the reaction Pt(CH3)2(CO)2(g) → Pt(s) + 1/3 C2H2(g) + 2 CO(g) + 4/3 CH4(g) was studied in RPBE//rev-vdW-DF2 (remark: this method missed its lab check, putting depositions too far uphill), where its electronic reaction energy equals 0.82 eV, its reaction free energy with each gas at 1 bar (200 °C) equals -0.93 eV, its reaction free energy with each gas at 1 bar (300 °C) equals -1.26 eV and its reaction free energy with each gas at 1 bar (400 °C) equals -1.58 eV. Within r2SCAN+rVV10, an N atom (bonded to C and N, and to Zr of the surface) of intact adsorbed 1,2,4-triazole on hydroxyl-covered monoclinic ZrO<sub>2</sub>(-111) with a bridging OH density of 4.5 × 10¹⁴ cm⁻² (at a coverage of 0.75/nm²) is found to have a bond length N-C of 1.33 Å, a bond length N-N of 1.35 Å, a bond length N-Zr (to the surface) of 2.42 Å and a height above the adsorbate-free surface's top heavy atom of 0.8 Å. Within RPBE, diffusive transport of magnesium in the bulk of ruthenium (remark: the same calculation in r2SCAN missed its lab check) is found to have an energy of the substitutional Mg above the most stable state of Mg there of 0.00 eV and an energy of the pair of substitutional Mg and a vacancy on Ru sites above the most stable state of Mg there of 2.38 eV. Within ωB97M-V/SMD//B3LYP-D4, HO<sub>2</sub>⁻-induced Si–O scission in Si(OSiH<sub>3</sub>)(OH)<sub>2</sub>-OH (a cluster mimicking SiO<sub>2</sub>) in aqueous medium via a pathway that preserves the reagent's O–O bond (3 added explicit waters, c(etchant) = 1 mol/L, along the associative path) (remark: this method missed its lab check) is found to have a gas-phase electronic part of the Gibbs energy barrier at 25 °C of 58.5 kJ/mol, a continuum solvation part of the Gibbs energy barrier at 25 °C of 3.4 kJ/mol, a zero-point part of the Gibbs energy barrier at 25 °C of 0.4 kJ/mol, a thermal enthalpy part of the Gibbs energy barrier at 25 °C of -5.8 kJ/mol and an entropic (-TΔS) part of the Gibbs energy barrier at 25 °C of 14.5 kJ/mol. An O atom (bonded to 1 In and 2 Ga; 3.36 Å from the defect) at an O vacancy with one H 3.8 Å away (charge -1; as H on metal; the missing O was bonded to 3 Ga; the metals nearest to the vacant site are Ga at 1.4 Å, In at 2.1 Å, Zn at 2.4 Å, Ga at 3.3 Å and Ga at 3.4 Å) in a-In–Ga–Zn–O with cation ratio In:Ga:Zn = 1:3:2 was studied in r2SCAN meta-GGA (remark: not checked against measurements; a learned potential made the glass; metals trap two of the electrons, and in HSE06 such forms are almost never as stable as charge +1; without the cell's charged background, about 0.2 eV higher per unit of positive charge; with the core hole its sign may differ), where its initial-state O 1s binding-energy shift (relative to its element's mean in the defect-free film) equals 0.14 eV and its initial-state O 1s binding-energy shift (relative to the same atom without the defect) equals -0.14 eV. An O atom (bonded to 1 In and 3 Zn; 3.43 Å from the defect) at interstitial H (charge -1; as a hydroxyl; nearest metals Zn at 2.5 Å, In at 2.6 Å, Zn at 2.9 Å, In at 2.9 Å and Zn at 3.4 Å) in amorphous In-Ga-Zn oxide (In:Ga:Zn = 1:1:4) was studied in r2SCAN meta-GGA (remark: not checked against measurements; a learned potential made the glass; metals trap two of the electrons, and in HSE06 such forms are almost never as stable as charge +1; includes a lasting rearrangement of the glass; without the cell's charged background, about 0.2 eV higher per unit of positive charge; with the core hole its sign may differ), where its initial-state O 1s binding-energy shift (relative to its element's mean in the defect-free film) equals -0.19 eV and its initial-state O 1s binding-energy shift (relative to the same atom without the defect) equals -0.35 eV. Within optB88-vdW on rev-vdW-DF2 geometries, an ordered monolayer of the carboxylic acid C5H10O2 (R-COOH → RCOO* + ½ H2, R = butyl) on bare WC(0001), ending in W (molecular coverage 4.55 nm⁻², 1 per periodic cell) (remark: this kind of calculation missed its lab check; such changes were mostly too negative; noisy by about 0.05 eV; a carboxylate has bent over, and binds through its carbon too) is found to have a change in work function on coating of -0.65 eV. Within TASK on r2SCAN geometries, Ce-doped cubic SrTiO<sub>3</sub> (Pm-3m) with 6.25% of the Sr sites substituted (1.0×10²¹ cm⁻³) (periodic neutral impurities, r2SCAN lattice of the undoped host, spin-orbit coupling neglected) (remark: not checked against measurements; forms that distort the whole host were lower) is found to have a mean energy of the lowest minority-spin Ce f level in the conduction band (above the valence band edge) of 4.24 eV, a bottom of the lowest minority-spin Ce f level in the conduction band (above the valence band edge) of 4.06 eV, a top of the lowest minority-spin Ce f level in the conduction band (above the valence band edge) of 4.68 eV, a filling of the lowest minority-spin Ce f level in the conduction band of 0.0 % and a share on Ce of the lowest minority-spin Ce f level in the conduction band of 65 %.